a B₂GaN₃(1 0 0) slab (Imm2) (6.8 Å thick) was studied in r2SCAN, where its average distance from each atom to its closest neighbor equals 1.583 Å, its slab thickness d between the centres of the outermost atoms equals 5.612 Å and its min. internuclear distance equals 1.456 Å.

Sn2GeSiO8 (Imm2) was studied in LDA, where its harmonic average of the effective mass of holes over crystal directions equals 1.396 mₑ.

Within vdW-DF-C09, a 2D sheet of MoO₁₀SiV₂ (P4̄) (1 layer thick) is found to have a cleaving energy of 0.8 J/m².

Within PBEsol, FeAl (Pm-3m) is found to have a length of lattice vector a of 2.845 Å, a density of 5.972 g/cm3, an average distance from each atom to its closest neighbor of 2.464 Å and a min. internuclear distance of 2.464 Å. In the lab, FeAl (Pm-3m) shows a = 2.905 Å (CsCl type (B2)) and a density of 5.56 g/cm³.

Ga replacing Si in SiC (silicon carbide) (I4̄m2) ((001)-oriented, in-plane biaxial strain of -1.2%, 1 of 16 sites doped) was studied in HSE06 (remark: doubtful), where its net spin magnetic moment per cell equals 0.000 Bohr magnetons and its maximum local spin moment equals 0.000 Bohr magnetons.

Within PBEsol, AgCl₆CsRbSb (F4̄3m) is found to have a bulk modulus B of 31 GPa.

A neutral Ge vacancy in GeSiW (I4mm) (27 atoms per supercell) was studied in PBE, where its mean outward relaxation of the nearest neighbours around the defect equals -0.036 Å and its displacement d_max of the most displaced host atom equals 0.235 Å.

Within PBEsol+D3(BJ), a vacancy-ordered double perovskite cesium hexachlorostannate(1 1 0) slab (11.0 Å thick) (remark: doubtful: it includes the strain energy of another functional's geometry) is found to have a surface formation energy of 0.3 J/m².